Calculated properties

PBEsol ΔSCF on r²SCAN+rVV10 geometries run on bare Si(100) p(2×2) surface with tilted dimers, C atom (in C5H5Mg; bonded to H, 2 C and Mg; one of 5 alike) of the adsorbed product of the step MgCp2 → Mg(C5H5)* + C5H5*, surface coverage 0.85 nm⁻² (remark: not checked against measurements; the product may have lower forms) finished: C 1s BE shift from Cp2Mg vapor (reference atom: C bonded to H, 2 C and Mg) = -0.93 eV
r²SCAN ΔSCF on r²SCAN+rVV10 geometries run on bare monoclinic HfO2(001), C atom (bonded to H and 2 O, and to O of the surface) of intact adsorbed HCOOH, coverage 0.95 per nm² (remark: not checked against measurements; the surface is metastable, as it has a lower form; at best metastable, as a reacted form is lower; a bond of the surface opens) finished: shift in carbon 1s binding energy from that of carbon bonded to H and 2 O in HCOOH vapour = -0.52 eV, initial-state contribution to the C 1s core-level shift relative to C bonded to H and 2 O in gaseous HCOOH = 1.66 eV, final-state effect on the C 1s BE shift, referenced to C bonded to H and 2 O in the gas-phase HCOOH molecule = -2.18 eV
PBEsol ΔSCF on r²SCAN+rVV10 geometries run on (101) surface of α-cristobalite SiO2 bearing 2.4 trimethylsiloxy and 2.4 OH groups per square nanometer, C atom (in a molecule with no bond to the surface; bonded to 2 C; one of 2 alike) of intact adsorbed 3-hexyne, surface coverage 0.61 nm⁻² (remark: not checked against measurements; one of several forms of this termination; at best metastable, as a reacted form is lower) finished: core-level C 1s binding-energy shift (relative to C bonded to 2 C in gaseous hexyne) = -0.40 eV
PBEsol ΔSCF on r²SCAN+rVV10 geometries run on pristine Ru(0001), C atom (in C9H15Pt; bonded to H, 2 C and Pt, and to Ru of the surface; C-C 1.46 to 1.48 Å, C-Pt 2.42 Å, C-surface Ru 2.24 Å; one of 2 alike) of the adsorbed product of the step Pt(MeCp)Me3 → C9H15Pt* + H* (Pt(MeCp)Me3 dissociates at a C-H bond of the ring's methyl), surface coverage 0.99 nm⁻² (remark: not checked against measurements; the product may have lower forms) finished: core-level C 1s binding-energy shift (relative to C bonded to H, 2 C and Pt in gaseous Pt(MeCp)Me3, C-C 1.43 Å, C-Pt 2.33 Å, after adding the adsorbate-free surface's work function) = -0.20 eV
HSE06 ΔSCF run on SiO2 on the (0001) and (000-1) surfaces of 4H-SiC, C atom (bonded to 1 C at 1.31 Å and 2 Si at 1.83 Å; bonded to the added C; 6.0 Å into the 4H-SiC from the interface at the Si face (0001) of 4H-SiC) at interstitial C (charge +1; spin moment 1 μB; 6.8 Å into the 4H-SiC from the interface at the Si face (0001) of 4H-SiC) in a stack (remark: atoms' shifts narrowly missed their lab check; one small model of the interface; the mean of any spin-split line) finished: EB(C 1s) − ⟨EB⟩(C 1s inside defect-free 4H-SiC) = 1.01 eV
r²SCAN ΔSCF on r²SCAN+rVV10 geometries run on bare β-Si3N4(0001), C atom (in C9H24HfN3; bonded to 3 H, N and Hf) of the adsorbed product of the step Hf(NEtMe)4 → Hf(NEtMe)3* + NEtMe*, coverage 0.67 per nm² (remark: not checked against measurements; the surface is metastable, as it has a lower form; the product may have lower forms) finished: core-level shift of C 1s, referenced to C bonded to 3 H and N in isolated Hf(NEtMe)4, mean of 4 such atoms = 1.90 eV, initial state contribution to the C 1s XPS shift relative to C bonded to 3 H and N in Hf(NEtMe)4 vapour, mean of 4 such atoms = 3.23 eV, ΔEFS(C 1s) vs. ⟨C(3 H, N)⟩ over 4 atoms in Hf(NEtMe)4(g) = -1.33 eV